Computed values

At the r²SCAN level, Li2ZnCdAs2 (P-4m2) shows a mean atomic volume of 18.9 Å³ per atom.